## zinc-blende InP (space group F-43m), interstitial B, charge +1, no free-carrier scattering, 1e20 defects/cm³
PBEsol (partly with r2SCAN force constants) + T-matrix and Boltzmann transport results
remark: the same calculation in r2SCAN missed its lab check on dopants that give free carriers; the defect's scattering is probably a little low
relative reduction in κ$_{ph}$ (300 K): 66 %
increase in inverse thermal conductivity at room temperature: 38 m K/kW

## 3C-silicon carbide (space group F-43m), Ge on the C site, neutral defects at 1e20 cm⁻³
HSE06 (partly with r2SCAN force constants) + T-matrix and Boltzmann transport results
remark: the same calculation in r2SCAN missed its lab check; may not be converged in the phonon mesh
relative reduction in κ$_{ph}$ (300 K): 59 %
increase in inverse thermal conductivity at room temperature: 2.6 m K/kW

## diamond (carbon), Mg in an interstitial position, net charge +2 per defect, number density 1 x 10^20/cm^3, scattering by free charge carriers excluded
r2SCAN + T-matrix and Boltzmann transport results
remark: this method missed its lab check on dopants that give free carriers
relative reduction in κ$_{ph}$ (300 K): 76 %
increase in inverse thermal conductivity at room temperature: 1.3 m K/kW

## zinc-blende GaAs (space group F-43m), Ag on Ga's site, charge -2, no free-carrier scattering, 1e20 defects/cm³
HSE06 (partly with r2SCAN force constants) + T-matrix and Boltzmann transport results
remark: the same calculation in r2SCAN missed its lab check on dopants that give free carriers; the defect's scattering is probably a little low
relative reduction in κ$_{ph}$ (300 K): 44 %
increase in inverse thermal conductivity at room temperature: 17 m K/kW

## c-boron nitride, Mg in an interstitial position, net charge +2 per defect, number density 1 x 10^20/cm^3, scattering by free charge carriers excluded
PBEsol (partly with r2SCAN force constants) + T-matrix and Boltzmann transport results
remark: the same calculation in r2SCAN missed its lab check on dopants that give free carriers; the defect's scattering is probably a little low; from a small supercell, whose images affect the defect strongly
relative reduction in κ$_{ph}$ (300 K): 65 %
increase in inverse thermal conductivity at room temperature: 2.1 m K/kW

## magnesia, Al on the Mg site, net charge +1 per defect, number density 1 x 10^20/cm^3, scattering by free charge carriers excluded
HSE06 (partly with r2SCAN force constants) + T-matrix and Boltzmann transport results
remark: the same calculation in r2SCAN missed its lab check on dopants that give free carriers; the defect's scattering is probably a little low
relative reduction in κ$_{ph}$ (300 K): 8.3 %
increase in inverse thermal conductivity at room temperature: 1.6 m K/kW

## indium gallium zinc oxide (space group R3m), Ga vacancy, ordered structure, charge state -3, phonon-carrier scattering neglected, defect concentration 1×10²⁰ cm⁻³, directionally averaged
r2SCAN + T-matrix and Boltzmann transport results
remark: this method missed its lab check on dopants that give free carriers; the defect's scattering is probably a little low; the real, disordered material conducts heat much less well; probably a little high, from the phonon mesh; a lower structure may have been missed; this charge state may not be the stable one
relative reduction in κ$_{ph}$ (300 K): 31 %
increase in inverse thermal conductivity at room temperature: 18 m K/kW

## alpha-aluminium oxide (space group R-3c), P on the O site, neutral spin-1/2 defects at 1×10²⁰ cm⁻³, direction-averaged
HSE06 (partly with r2SCAN force constants) + T-matrix and Boltzmann transport results
remark: the same calculation in r2SCAN missed its lab check; leaves out scattering by the defect's spin or reorientation
relative reduction in κ$_{ph}$ (300 K): 25 %
increase in inverse thermal conductivity at room temperature: 8.7 m K/kW